formula & symmetry & method & computed band gap [eV] \\
\hline
Mg4PdZn & C2/m & revTPSS & 0.0 \\